Crystal & Symmetry & Method & Result \\
\hline
trigonal ordered CdPbS$_{0.5}$Se$_{1.5}$ & P3m1, trigonal & LAK & mean atomic volume 34.1 Å^3/atom \\
trigonal Sr$_2$SI$_2$ & P-3m1, trigonal & PET-OMAD-S+D3(BJ) (machine-learned potential) & heat of formation -2.16 eV/atom \\